Calculated properties

Ba6SiGeO2 (I-42m) / hybrid DFT (HSE06) (remark: doubtful: the cell and its end members may not have kept one structure) / Ba3GeO–Ba3SiO mixing energy (I4/mcm endmembers as reference) 0.056 meV per atom